DFT results

Mg2NiRh (P4/mmm)
functional: r2SCAN meta-GGA
absorption of a small sphere in water (400 to 700 nm): 25 μm²/μm³
absorption of a small sphere in water (700 to 1350 nm): 5.1 μm²/μm³